4H-SiC, Al_i defect, 4H, q = +1 | GGA-PBEsol (remark: from a small supercell, whose images affect the defect strongly) | distance from Al to Si (the 6th nearest Si): 2.49 Å | stretching force constant between Al and Si (the 6th nearest Si): 6.4 eV/Å²
the transition state of the gas-phase insertion SiH2I2 + SiF2 → SiH2ISiF2I, singlet path | ωB97X-D3(BJ) | Si-I distance (breaking bond): 2.60 Å | Si-I Mayer bond order (breaking bond): 0.80 | Si-Si distance (forming bond): 2.53 Å | Si-Si Mayer bond order (forming bond): 0.64 | Si-I distance (forming bond): 2.73 Å | Si-I Mayer bond order (forming bond): 0.60
β-Ga2O3, Pd_Ga defect, q = +1 defect at the Ga(oct) position | r²SCAN | on-site force constant of Pd (softest direction): 34.7 eV/Å² | on-site force constant of Pd (intermediate direction): 41.2 eV/Å² | on-site force constant of Pd (stiffest direction): 42.9 eV/Å²
Mo [Im-3m, No. 229], periodically ordered alloy containing 1 Rh_Mo per 16 Mo lattice sites, charge-neutral Mo15Rh cell with Pm-3m symmetry, uniaxial tensile loading along [100], all other stress components relaxed to zero | GGA-PBEsol | true tensile stress (at 1% tensile strain): 3.46 GPa | true tensile stress (at 2.5% tensile strain): 8.21 GPa | true tensile stress (at 5% tensile strain): 15.0 GPa | true tensile stress (at 7.5% tensile strain): 20.0 GPa | true tensile stress (at 10% tensile strain): 23.0 GPa | true tensile stress (at 11.2% tensile strain): 23.5 GPa
association complex formed by WH3Cl3 and AlH3 in the gas phase before they exchange ligands to yield WH4Cl2 and AlH2Cl, spin singlet | ωB97X-D3(BJ) | Al-Cl distance (bond that the reaction forms): 3.37 Å | Al-Cl Mayer bond order (bond that the reaction forms): 0.03
WC [P-6m2, No. 187], suspended 0.43 nm diameter [0001]-oriented nanowire, 4 atoms/cell, cell formula W2C2 | RPBE on rescaled r²SCAN geometries (remark: partly reconstructed from the ideal cut; a lower magnetic state may have been missed; another spin state competes) | largest atomic magnetic moment: 1.32 μB | lowest atomic magnetic moment (negative if opposed to the largest): -0.85 μB | net sum of the atomic magnetic moments (per 4-atom cell): 0.76 μB
InGaZnO4 [P2/m, No. 10], (Ga_Zn–O_i) defect complex, cation-ordered structure, total magnetic moment 0 μB for q = +1 and 1 μB for q = 0, metastable configuration at q = +1 | r²SCAN (remark: one charge is never the lowest (negative U); the pair isn't bound at some charges; this method missed its lab check) | transition level above valence band (+1/0): 0.92 eV | transition level below conduction band (+1/0): 0.87 eV
gas-phase reaction between B(CH3)3 and OH yielding B(CH2)(CH3)2 and H2O by abstraction | ωB97X-D3(BJ) | reaction entropy at 298 K and 1 bar: 13.1 J/(mol K) | zero-point contribution to the reaction enthalpy: 1.3 kJ/mol
hexagonal La2O3 [P-3m1], N on O's site next to interstitial H, charge -1, spin 1/2, on the O site with 6 La at a mean 2.73 Å, about C3v symmetry, nucleus: La with 7 O at 2.30 to 2.78 Å, 4.6 Å from the atom with the most spin, mean of 3 alike | DD-PBE0 on HSE06 geometries (remark: this charge is never the stable one) | net spin on the atom (in its Voronoi cell): 0.005 electrons
Rh [Fm-3m], Ca on Rh's site | optB86b-vdW on r²SCAN geometries (remark: not checked against measurements) | solution energy (against bulk Ca): 0.33 eV
diffusion of the pair of substitutional P and a vacancy on Al sites in bulk L12 Al3Sc | RPBE (remark: not checked against measurements) | migration barrier: 1.08 eV
wurtzite GaN [P63mc], Ca on Ga's site next to Sn on Ga's site, in its lowest form at each charge | HSE (remark: not checked against measurements) | transition level above valence band (+1/0): 0.26 eV | pressure coefficient of the transition level's height above the valence band (+1/0): -3 meV/GPa | pressure coefficient of the transition level's depth below the conduction band (+1/0): 41 meV/GPa